Re2S3Se (Pm, No. 6), P_Se center, on 1 of 4 sublattice sites by LDA (remark: doubtful: it includes the strain energy of another functional's geometry) -> energy of substitution 0.11 eV
SrY2B2O7 (R32, No. 155) by SevenNet-0 (machine-learned potential) -> bulk modulus K 61 GPa